DFT results

Formula & Symmetry & Case & Functional & Remark & Surface energy [J/m²] \\
\hline
ZnYMgCa & F-43m, No. 216 & (110)-oriented surface, 7.8 Å thick layer & LDA & doubtful: it includes the strain energy of another functional's geometry & 0.89 \\